{"compound": "sapphire (Al2O3)", "system": "pair made of substitutional Hf on the Al site and substitutional La on the Al site, charge 0, spin 1/2, about C3 symmetry, nucleus: La with 9 O at 2.16 to 2.98 Å, part of the defect, 3.0 Å from the atom with the most spin", "method": "hybrid DFT (HSE06)", "remark": "hardly checked against measurements for such a metal; the isotropic part lacks core polarization", "A_iso(¹³⁹La) [MHz]": 21.1, "¹³⁹La dipolar hyperfine term A_dip (A∥ = A_iso + 2A_dip) [MHz]": 5.32}
{"compound": "the reaction AlFI* → AlI* + F* on Al-terminated D023-ZrAl3(110)", "method": "RPBE//rev-vdW-DF2", "remark": "this method puts whole depositions too far uphill", "ΔE_rxn (species adsorbed separately) [eV]": 0.21}
{"compound": "NbAl3", "space_group": "I4/mmm", "system": "D0_22, constant P = −2 GPa, tension ∥ [001], other stress components relaxed, stress and strain relative to the hydrostatic reference", "method": "DFT-PBEsol", "true stress at 15% elongation [GPa]": 25.8}
{"compound": "alpha-cristobalite SiO2 (101) surface carrying 4.9 × 10¹⁴ single silanols/cm²", "system": "band of the bend of SH bonded to Mo (one mode per cell) at the reacting site after the step O-MoCl4* + H2S → O-MoCl3(SH)* + HCl (earlier: MoCl5 binds at O-H and loses Cl as HCl), computational cell 1.6 nm² in area", "method": "r²SCAN+rVV10", "remark": "such values missed their lab check in r2SCAN+rVV10; the product may have lower forms", "harm. freq. [cm⁻¹]": 722, "harmonic wavenumber after deuteration (H → D) [cm⁻¹]": 523}
{"compound": "Ti5Si3", "space_group": "P63/mcm", "system": "V_Si–N complex, vacancy creation plus N insertion beside 4 Ti, NH3 dissociating to supply N and give off H2, removed Si at the pure element's chemical potential", "method": "DFT (r2SCAN)", "remark": "not checked against measurements; a site further from the vacancy may bind it more", "solution energy E_sol excluding zero-point energy [eV]": 2.12, "heat of solution with zero-point correction [eV]": 1.65}
{"compound": "Ga-Zn-O in the amorphous phase (Ga:Zn at. ratio 5:1)", "system": "O atom (neighbours Ga at 1.82 Å (which has 4 O), Ga at 1.85 Å (4 O), Zn at 2.05 Å (5 O)), quenched, defect-free, sample ID 2, 1 eV broadening applied, energy calibrant: measured ZnO peak", "method": "r²SCAN with a full core hole", "remark": "such values missed their lab check; a learned potential made the glass", "O K-edge onset energy (σ = 0.25 Mb) [eV]": 532.66, "centroid energy of the O K-edge absorption spectrum between 528 and 548 eV [eV]": 538.49, "oxygen K-edge absorption peak energy (1st of 2 peaks) [eV]": 536.7, "energy position of oxygen K-edge XANES peak 2 of 2 [eV]": 543.8}
{"compound": "adlayer of RhCp on Rh(100)", "system": "slab area 1.16 × 10⁻¹⁴ cm² per cell", "method": "rev-vdW-DF2", "remark": "not checked against measurements; at best metastable in rev-vdW-DF2", "average formation energy per adsorbate at a coverage of 5.2 nm⁻², relative to bulk Rh and gas-phase CH4 and H2 [eV]": 5.25}
{"compound": "amorphous SiO2 between Mo(110) electrodes with 1.8 more O per nm²", "system": "interstitial B (1.7 Å into the amorphous SiO2 from the electrode's outer plane; nearest its centre are B at 0.0 Å, O at 1.4 Å and O at 1.4 Å) in a stack", "method": "PBEsol on r²SCAN geometries", "remark": "atoms' shifts narrowly missed their lab check; one small model of the interface; the stack has a lower, rebuilt form; includes a wider rearrangement of the stack", "defect-induced initial-state O 1s binding-energy shift for one atom 3.7 Å from the defect center (higher-valued of 2 site types at that distance) [eV]": 0.20, "defect-induced Mo 3d BE shift without final-state effects (one atom 3.9 Å from the defect center, lower signed value of the 2 site types there) [eV]": -0.27, "defect-induced initial-state Mo 3d binding-energy shift for one atom 3.9 Å from the defect center (higher-valued of 2 site types at that distance) [eV]": 0.08, "defect-induced initial-state O 1s core-level shift for one atom 4.0 Å from the defect center [eV]": 0.32}